At the RPBE ΔSCF on r2SCAN+rVV10 geometries level, a C atom (in CO; bonded to O, and to Ir of the surface) of reacted Co(CO)3(NO) (split into C2CoNO3 (on Ir) and CO (on Ir)) on clean Ir(111) surface (surface coverage 0.98 nm⁻²) (remark: not checked against measurements; other products may be lower) shows a core-level C 1s binding-energy shift (relative to C bonded to O and Co in gaseous Co(CO)3(NO), after adding the adsorbate-free surface's work function) of -2.20 eV.